DFT results

[MACE-MPA-0 (machine-learned potential)] ZnAl2O4 [P-42m]: minimum optical phonon frequency ω_min at the Γ point (imaginary modes negative) = 157.7 cm⁻¹
[DFT (PBEsol)] Cs2KInCl4 [Cm]: minimum optical phonon frequency ω_min at the Γ point (imaginary modes negative) = 26.07 cm⁻¹
[rVV10] C6H8Cl2N2Ni [#13], at 6 GPa: minimum optical phonon frequency ω_min at the Γ point (imaginary modes negative) = -39.36 cm⁻¹
[r2SCAN+D3(BJ)] cinnabar-type HgSe, at 1 GPa: minimum optical phonon frequency ω_min at the Γ point (imaginary modes negative) = 30.99 cm⁻¹
[PET-OMat-S (machine-learned potential)] Co6BGe2 [#189]: minimum optical phonon frequency ω_min at the Γ point (imaginary modes negative) = 104.5 cm⁻¹
[MACE-MPA-0 (machine-learned potential)] BaCr4InO7 [#216]: minimum optical phonon frequency ω_min at the Γ point (imaginary modes negative) = -246.1 cm⁻¹
[rVV10] C9H6FeO8 [P-1], at 1.5 GPa: minimum optical phonon frequency ω_min at the Γ point (imaginary modes negative) = 42.43 cm⁻¹
[PET-OMat-S (machine-learned potential)] Ga2BP2As [#119]: minimum optical phonon frequency ω_min at the Γ point (imaginary modes negative) = 78.76 cm⁻¹
[PET-MAD-S 1.6 (machine-learned potential)] RaAg2SiS4 [#23] (remark: doubtful: it relaxed to a cell whose proportions differ from the given one's by over 8%): minimum optical phonon frequency ω_min at the Γ point (imaginary modes negative) = 34.90 cm⁻¹
[DFT (PBEsol)] Mo8Ru [I4/mmm]: minimum optical phonon frequency ω_min at the Γ point (imaginary modes negative) = 122.2 cm⁻¹
[DFT-LDA] CrP2 [P-6m2]: minimum optical phonon frequency ω_min at the Γ point (imaginary modes negative) = 305.0 cm⁻¹
[MACE-MPA-0 (machine-learned potential)] Ni3InSn2 [#191]: minimum optical phonon frequency ω_min at the Γ point (imaginary modes negative) = 68.21 cm⁻¹